Simulation summary

- α-cristobalite SiO2(101) with 4.9 single silanols per nm², band of the Si-O stretch of OH bonded to Si (mixed with the bend of OH bonded to Si; motion of the slab's own bonds; the lower in wavenumber of 2 such; one mode per cell) at the reacting site after the step Zr-O-H* + HfCl4 → Zr-O-HfCl3* + HCl (earlier: ZrCl4 binds at O-H and loses Cl as HCl, then H2O replaces the grafted group's Cl with OH, releasing HCl (three times)), 1.6 nm² cell: PBEsol (remark: the product may have lower forms) avg. bond length (stretching bonds) 1.633 Å